Simulation summary

Formula & Space group & System & Method & Volumetric strain [%] \\
\hline
N$_{2}$NaTa & R-3m, rhombohedral & at a pressure of 7.5 GPa & r2SCAN & -4.748 \\